Computed values

ZrYB<sub>4</sub> (space group P6/mmm), (11-20) surface, d<sub>slab</sub> = 8.0 Å by HSEsol => computed bandgap energy 0.00 eV